First-principles data

dehydrated amorphous SiO2 with strained, exposed Si sites and 1.4 free OH/nm², N atom (bonded to H and 2 C, and to Si of the surface) of intact adsorbed HNMe2, at a coverage of 0.69/nm² by r²SCAN ΔSCF on r²SCAN+rVV10 geometries (remark: not checked against measurements; one small patch, and a learned potential made the glass; the surface is metastable, as it has a lower form) -> core-level N 1s binding-energy shift (relative to N bonded to H and 2 C in gaseous HNMe2) 2.60 eV, initial-state part of the N 1s shift (relative to N bonded to H and 2 C in gaseous HNMe2) 3.74 eV, final-state (screening) part of the N 1s shift (relative to N bonded to H and 2 C in gaseous HNMe2) -1.14 eV
bare Pnma-NiSi(010) (shortest cell edge along b), N atom (in N2; bonded to N) of reacted N2O (split into N2 (on Ni) and O (on Si)), at a coverage of 0.89/nm² by RPBE ΔSCF on r²SCAN+rVV10 geometries (remark: not checked against measurements; the thin slab distorts; the surface is metastable, as it has a lower form; other products may be lower) -> core-level N 1s binding-energy shift (relative to N bonded to N in gaseous N2O, after adding the adsorbate-free surface's work function) -4.59 eV
Si3N4 on the polar faces of Al0.25Ga0.75N, N atom (bonded to 1 Si at 1.84 Å, 1 Al at 1.91 Å and 2 Ga at 1.98 to 2.06 Å; 5.1 Å from the defect's centre; 0.7 Å into the Al0.25Ga0.75N from the interface at the N face (000-1) of Al0.25Ga0.75N) at an N vacancy (charge +2; spin moment 1 μB; 1.8 Å into the amorphous Si3N4 from the interface at the N face (000-1) of Al0.25Ga0.75N) in a stack by r²SCAN ΔSCF on HSE06 geometries (remark: atoms' shifts narrowly missed their lab check; one small model of the interface; the mean of any spin-split line; not converged with the cell's size) -> core-level N 1s binding-energy shift (relative to the same atom without the defect) 2.37 eV
α-Al2O3 (R-3c), N on O's site next to a vacancy of O, charge +3, atom: N with 1 O at 1.56 Å and 2 Al at 1.80 Å, part of the defect by r²SCAN ΔSCF (remark: such values missed their lab check) -> core-level N 1s binding-energy shift (relative to N on O's site at charge -1) 5.23 eV, initial-state part of the N 1s shift (relative to N on O's site at charge -1) 5.67 eV, final-state (screening) part of the N 1s shift (relative to N on O's site at charge -1) -0.44 eV
Si2N2O (Cmc21), F on O's site next to a vacancy of N, charge -2, atom: N with 3 Si at 1.68 to 1.91 Å, 2.5 Å from the defect by PBEsol ΔSCF on r²SCAN geometries (remark: such values missed their lab check) -> core-level N 1s binding-energy shift (relative to the perfect crystal) -2.23 eV
bare Ru(0001) surface, N atom (in C2H6N; bonded to 2 C, and to 2 Ru of the surface) of the adsorbed product of the step SiMe3* → SiMe2* + Me* (earlier: SiMe3(NMe2) dissociates at its bond to NMe2), at a coverage of 0.99/nm² by RPBE ΔSCF on r²SCAN+rVV10 geometries (remark: not checked against measurements; the product may have lower forms) -> core-level N 1s binding-energy shift (relative to N bonded to 2 C and Si in gaseous SiMe3(NMe2), after adding the adsorbate-free surface's work function) -0.31 eV
wurtzite AlN (P63mc), Si on Al's site next to a vacancy of N, charge 0, atom: N with 1 Si at 1.85 Å and 3 Al at 1.91 to 1.93 Å, 1.8 Å from the defect by PBEsol ΔSCF on r²SCAN geometries (remark: such values missed their lab check) -> core-level N 1s binding-energy shift (relative to the perfect crystal) 0.27 eV
clean, distorted cubic TaN(100) surface, N atom (bonded to 2 H and C) of intact adsorbed aniline, at a coverage of 0.65/nm² by PBEsol ΔSCF on r²SCAN+rVV10 geometries (remark: not checked against measurements; the thin slab distorts; the surface is metastable, as it has a lower form; the slab is probably too thin, so it may be 0.4 eV off) -> core-level N 1s binding-energy shift (relative to N bonded to 2 H and C in gaseous aniline, after adding the adsorbate-free surface's work function) -1.67 eV
BN (F-43m), vacancy–H defect pair (V_N–H_i), charge 0, atom: N with 4 B at 1.52 to 1.56 Å, 2.1 Å from the defect by PBEsol ΔSCF on r²SCAN geometries (remark: such values missed their lab check) -> core-level N 1s binding-energy shift (relative to the perfect crystal) -0.25 eV
bare Mo(110) surface, N atom (bonded to 2 C, and to Mo of the surface) of intact adsorbed 1,2,4-triazole, at a coverage of 0.89/nm² by PBEsol ΔSCF on r²SCAN+rVV10 geometries (remark: not checked against measurements) -> core-level N 1s binding-energy shift (relative to N bonded to 2 C in gaseous triazole, after adding the adsorbate-free surface's work function) -2.02 eV
bare amorphous InGaZnO4, N atom (in C6H15InN; bonded to 3 C and In) of reacted (3-dimethylaminopropyl)dimethylindium (split into C6H15InN (on O) and CH3 (on In)), coverage 0.86 per nm² by r²SCAN ΔSCF on r²SCAN+rVV10 geometries (remark: not checked against measurements; one small patch, and a learned potential made the glass; other products may be lower) -> core-level N 1s binding-energy shift (relative to N bonded to 3 C and In in gaseous InMe2(dmp)) 0.28 eV, initial-state part of the N 1s shift (relative to N bonded to 3 C and In in gaseous InMe2(dmp)) 1.31 eV, final-state (screening) part of the N 1s shift (relative to N bonded to 3 C and In in gaseous InMe2(dmp)) -1.03 eV
amorphous Si3N4 with 4.3 NH2 and 4.3 NH per nm², N atom (bonded to 2 H and N, and to Si of the surface; donating an H bond to N) of intact adsorbed N2H4, coverage 0.86 per nm² by HSE06 ΔSCF on r²SCAN+rVV10 geometries (remark: not checked against measurements; one small patch, and a learned potential made the glass; the surface is metastable, as it has a lower form) -> core-level N 1s binding-energy shift (relative to N bonded to 2 H and N in gaseous N2H4) -1.00 eV
bare (100)-oriented silicon surface with asymmetric dimers in a primitive (2×2) pattern, N atom (bonded to 3 H, and to Si of the surface) of intact adsorbed NH3, at a coverage of 0.85/nm² by r²SCAN ΔSCF on r²SCAN+rVV10 geometries (remark: not checked against measurements) -> core-level N 1s binding-energy shift (relative to N bonded to 3 H in gaseous NH3) 1.38 eV, initial-state part of the N 1s shift (relative to N bonded to 3 H in gaseous NH3) 4.31 eV, final-state (screening) part of the N 1s shift (relative to N bonded to 3 H in gaseous NH3) -2.93 eV
4H-SiC (P63mc), B on C's site next to N on C's site, 4H polytype, charge 0, on the C site with 4 Si at 1.89 Å and the C site with 4 Si at 1.88 to 1.90 Å, atom: N with 4 Si at 1.88 to 1.95 Å, part of the defect by HSE06 ΔSCF on r²SCAN geometries (remark: such values missed their lab check) -> core-level N 1s binding-energy shift (relative to N on C's site at charge +1) -0.53 eV
C (Fd-3m), substitutional N, charge -1, atom: N with 3 C at 1.44 Å, part of the defect by r²SCAN ΔSCF (remark: such values missed their lab check) -> core-level N 1s binding-energy shift (relative to N on C's site at charge +1) -4.99 eV, initial-state part of the N 1s shift (relative to N on C's site at charge +1) -5.49 eV, final-state (screening) part of the N 1s shift (relative to N on C's site at charge +1) 0.50 eV
clean m-HfO2(-111), N atom (in H6NSi2; bonded to 2 Si, and to Hf of the surface) of reacted trisilylamine (split into SiH3 (on O) and H6NSi2 (on Hf)), at a coverage of 0.76/nm² by HSE06 ΔSCF on r²SCAN+rVV10 geometries (remark: not checked against measurements; other products may be lower) -> core-level N 1s binding-energy shift (relative to N bonded to 3 Si in gaseous SiH3(NSi2H6)) -1.91 eV
adsorbate-free (111) surface of CoSi2 with Si/Co/Si as its top three atomic layers, N atom (in C6H18N3Si; bonded to 2 C and Si, and to Si of the surface; one of 2 alike) of reacted SiH(NMe2)3 (split into C6H18N3Si (on Co and Si) and H (on Co)), at a coverage of 0.91/nm² by PBEsol ΔSCF on r²SCAN+rVV10 geometries (remark: not checked against measurements; other products may be lower) -> core-level N 1s binding-energy shift (relative to N bonded to 2 C and Si in gaseous SiH(NMe2)3, after adding the adsorbate-free surface's work function) 1.03 eV
TiN(111) with a complete O monolayer at the would-be N positions and 1/3 ML of H bound to O, N atom (in H5N2, which has no bond to the surface; bonded to 3 H and N; donating 2 H bonds to O) of reacted N2H4 (turned into H5N2 (with H from the slab, with no bond to the surface)), at a coverage of 1.08/nm² by r²SCAN ΔSCF on r²SCAN+rVV10 geometries (remark: not checked against measurements; an idealized termination; other products may be lower; a charge-transfer final state, so the main line may lie higher) -> core-level N 1s binding-energy shift (relative to N bonded to 2 H and N in gaseous N2H4, after adding the adsorbate-free surface's work function) 0.56 eV, final-state (screening) part of the N 1s shift (relative to N bonded to 2 H and N in gaseous N2H4, after adding the adsorbate-free surface's work function) -2.63 eV
wurtzite GaN (P63mc), As on N's site next to interstitial H, charge +1, atom: N with 1 H at 1.03 Å and 3 Ga at 1.97 to 1.98 Å, 1.0 Å from the defect by HSE06 ΔSCF on r²SCAN geometries (remark: such values missed their lab check) -> core-level N 1s binding-energy shift (relative to the perfect crystal) 1.13 eV
clean MgO(100) surface, N atom (bonded to 2 H and N, and to Mg of the surface; one of 2 alike) of intact adsorbed N2H4, at a coverage of 0.71/nm² by r²SCAN ΔSCF on r²SCAN+rVV10 geometries (remark: not checked against measurements) -> core-level N 1s binding-energy shift (relative to N bonded to 2 H and N in gaseous N2H4) -0.18 eV, initial-state part of the N 1s shift (relative to N bonded to 2 H and N in gaseous N2H4) 1.22 eV, final-state (screening) part of the N 1s shift (relative to N bonded to 2 H and N in gaseous N2H4) -1.40 eV
monoclinic ZrO2 (P2_1/c), N–vacancy defect pair (N_O–V_O), charge +1, on the O site with 3 Zr at 2.05 to 2.16 Å and the O site with 4 Zr at 2.15 to 2.27 Å, atom: N with 4 Zr at 2.08 to 2.30 Å and 1 O at 2.67 Å, part of the defect by HSE06 ΔSCF on r²SCAN geometries (remark: such values missed their lab check) -> core-level N 1s binding-energy shift (relative to N on O's site at charge -1) 0.84 eV
anatase TiO2 (I41/amd), N on O's site next to N on O's site, charge +2, atom: N with 1 N at 1.24 Å and 3 Ti at 1.99 to 2.73 Å, part of the defect by r²SCAN ΔSCF (remark: such values missed their lab check) -> core-level N 1s binding-energy shift (relative to N on O's site at charge -1) 4.28 eV, initial-state part of the N 1s shift (relative to N on O's site at charge -1) 3.68 eV, final-state (screening) part of the N 1s shift (relative to N on O's site at charge -1) 0.60 eV
bare Rh(111) surface, N atom (bonded to 2 C, and to Rh of the surface) of intact adsorbed pyridine, at a coverage of 1.01/nm² by PBEsol ΔSCF on r²SCAN+rVV10 geometries (remark: not checked against measurements) -> core-level N 1s binding-energy shift (relative to N bonded to 2 C in gaseous pyridine, after adding the adsorbate-free surface's work function) -1.49 eV
clean RuAl(110) surface, N atom (bonded to 2 C and Ti; N-C 1.45 Å, N-Ti 1.99 Å) of intact adsorbed Ti(NMe2)4, at a coverage of 1.00/nm² by r²SCAN ΔSCF on r²SCAN+rVV10 geometries (remark: not checked against measurements; the hole is probably overscreened in this small cell; a charge-transfer final state, so the main line may lie higher) -> core-level N 1s binding-energy shift (relative to N bonded to 2 C and Ti in gaseous Ti(NMe2)4, after adding the adsorbate-free surface's work function) -0.42 eV, final-state (screening) part of the N 1s shift (relative to N bonded to 2 C and Ti in gaseous Ti(NMe2)4, after adding the adsorbate-free surface's work function) -1.76 eV